Simulation summary

| compound | space group | method | result | lab value |
|---|---|---|---|---|
| RbLaBeSe3 | Cmcm | r2SCAN with spin–orbit coupling | valence spin splitting 0.00 meV; valence spin splitting coefficient α 0.00 eV Å; conduction spin splitting 0.00 meV; conduction spin splitting coefficient α 0.00 eV Å | - |
| CsMo6Se7 | R-3 | r2SCAN | field gradient Vzz (Cs) 2.87 ×10²¹ V/m²; field gradient's asymmetry (Cs) 0.00; quadrupole coupling size (Cs) 0.238 MHz; highest NQR line (Cs) 0.051 MHz | - |
| RbNaAgBi | P21/m | r2SCAN+rVV10 shifted to the HSE06 gap | refractive index at 589 nm (at 19° from a) 3.50; refractive index at 589 nm (along b) 4.09; refractive index at 589 nm (at 35° from c) 5.13 | - |
| CoPdPt4 | P4/mmm | r2SCAN | sizes of spin moments (with spin-orbit coupling, Co) 2.24 μB; sizes of spin moments (with spin-orbit coupling, Pd) 0.25 μB; net spin moment (with spin-orbit coupling) 3.43 μB per formula unit | - |
| Sr5Au2Sn | I4/mcm | r2SCAN | nearest neighbours (Au–Au) 2.88 Å; nearest neighbours (Sr–Au) 3.28 Å; nearest neighbours (Sr–Sn) 3.56 Å | - |
| Cs2Na12S7 | P-3 | r2SCAN | nearest neighbours (Na–S) 2.69 Å; nearest neighbours (Cs–S) 3.61 Å | - |
| La2NiPt | Amm2 | r2SCAN | resistivity times mean free path along worst axis 16.9 ×10⁻¹⁶ Ω m² | - |
| CeIrGe3 | I4mm | r2SCAN | plasma frequency 2.79 eV; rms Fermi velocity 4.51 ×10⁵ m/s; resistivity times mean free path 29.8 ×10⁻¹⁶ Ω m²; lowest plasma frequency 2.56 eV; highest plasma frequency 3.20 eV; resistivity times mean free path along best axis 22.9 ×10⁻¹⁶ Ω m² | - |
| C6H4BO2Br | C2/c | r2SCAN+rVV10 | energy above hull 245 meV/atom; cohesive energy 5.36 eV/atom; density 2.06 g/cm³ | - |
| Tl2TiO3 | Pnma | r2SCAN | bulk over shear modulus 1.74; longitudinal sound speed 2.51 km/s; transverse sound speed 1.43 km/s; mean sound speed 1.59 km/s; Debye temperature 176 K; minimum lattice thermal conductivity 0.41 W/(m K) | - |
| NdPSe4 | P-1 | r2SCAN+rVV10 | hole density of states mass 3.0 m_e; effective density of valence states at 300 K 1.3e+20 per cm³; distance to the next valence band 0.10 eV | - |
| ZrMnZn11 | C2/m | r2SCAN | formation energy -0.15 eV per atom | - |
| Sr2CuZrSe5 | Cmc21 | r2SCAN+rVV10 | nearest neighbours (Cu–Se) 2.36 Å; nearest neighbours (Zr–Se) 2.68 Å; nearest neighbours (Sr–Se) 3.04 Å | - |
| Sr3In11 | Immm | r2SCAN | nearest neighbours (In–In) 2.86 Å; nearest neighbours (Sr–In) 3.51 Å | - |
| K2NaPuBr6 | P21/c | r2SCAN+U | volume 34.1 Å³ per atom | - |
| Na3AgZr2Se6 | C2/m | r2SCAN | formation energy -1.36 eV per atom | - |
| chalcopyrite GaAs0.5P0.5 | I-42d | HSE06 | calculated least direct gap 2.06 eV; calculated band gap with spin-orbit coupling 1.99 eV | GaAs0.5P0.5 (alloy, F-43m): smallest direct gap 2.04 eV (polycrystal, 1e+17 carriers per cm³, 300 K, electroreflectance), band gap 2.05 eV |
| Y5Cu2Te2 | Cmce | r2SCAN+rVV10 | resistivity times mean free path along worst axis 77.6 ×10⁻¹⁶ Ω m²; spin polarisation of current -29 % | - |
| LiTlSn2I6 | R3 | r2SCAN+rVV10 | mean Bader basin volume (Li) 4.3 Å³; mean Bader basin volume (Tl) 32.9 Å³; mean Bader basin volume (Sn) 25.5 Å³; mean Bader basin volume (I) 50.5 Å³ | - |
| Hf2PtGe2 | C2/m | r2SCAN | interband ε2 (0.5 eV) 40; interband ε2 (0.75 eV) 40; interband ε2 (1 eV) 36; interband ε2 (1.25 eV) 26; interband ε2 (1.5 eV) 24; interband ε2 (2 eV) 20 | - |
| K3GdCl6 | R-3 | r2SCAN+rVV10 | site moments (Gd) 6.94 μB | - |
| CsAuSe2 | P4/mbm | r2SCAN+rVV10 | hole mass (in the ab plane) 1.1 m_e; hole mass (along c) 1.1 m_e | - |
| Ti3Co2Ir | P-3m1 | r2SCAN | sizes of spin moments (with spin-orbit coupling, Co) 1.55 μB; net spin moment (with spin-orbit coupling) 2.69 μB per formula unit | - |
| NiPd6Pt | P4/mmm | r2SCAN | mean Bader charge (Ni) 0.38 e; mean Bader charge (Pd) -0.02 e; mean Bader charge (Pt) -0.23 e | - |